* Ru2LaP2 in I4/mmm, (101) surface plane, 11.3 Å thin film: DFT (PBE) density of states within about 0.2 eV of the Fermi energy 0.629 states/eV per atom
* ordered Hf0.5Ti0.5O2 in P2_12_12, (010) surface plane, 5.1 Å thin film: TPSS (remark: doubtful: it includes the strain energy of another functional's geometry) surface formation energy 1.1 J/m2
* ZnYNaN2 in I4mm: DFT (PBE) compression modulus 83 GPa
* δ′-niobium nitride, neutral Nb vacancy defect, 36-atom host supercell, N-rich regime: RPBE (remark: doubtful: it includes the strain energy of another functional's geometry) E_form -0.6 eV
* ordered Ge0.5Si0.5P in Cm, (010) surface plane, 8.6 Å thin film: BLYP density of states within about 0.2 eV of the Fermi energy 0.247 states/eV per atom
* Co2Mn in P-3m1, (0001) surface plane, 5.9 Å thin film: DFT (LDA) (remark: doubtful) ⟨d_NN⟩ 2.341 Å, extent of the slab's atomic coordinates along the surface normal 3.777 Å, shortest nearest-neighbor distance 2.341 Å
* Al2Mg in P-3m1, neutral Al vacancy defect, supercell size: 27 atoms: DFT (LDA) mean outward NN displacement Δr around the defect -0.012 Å, maximum change in position of a host atom 0.054 Å
* Mo2W2SeSTe6 in Pm: DFT (LDA) (remark: doubtful: it includes the strain energy of another functional's geometry) E_f -0.3 eV per atom
* Cu10HfSr in P6/mmm, neutral Cu vacancy defect (site 3 of 3), 36-site supercell, all Δμ = 0 relative to the elemental phases: DFT (PBEsol) E_form 0.3 eV
* TaNb2TiC4 in P2/m, neutral Ta vacancy defect, 32-site supercell, all Δμ = 0 relative to the elemental phases: DFT (r2SCAN) E_form 5.4 eV
* K3ClI2 in P-3m1, I-site Te, 1 of 8 replaced: hybrid DFT (HSE06) (remark: doubtful: the cells may be in different spin or electronic states, so their differences needn't come from the stated change) calculated maximum bandgap in the neighbourhood of the Fermi energy 3.260 eV, calculated highest occupied to lowest unoccupied eigenvalue gap 0.000 eV
* Al6P2As3Sb in Cm: PW91 reciprocal of the direction-averaged inverse hole effective mass 0.302 m_0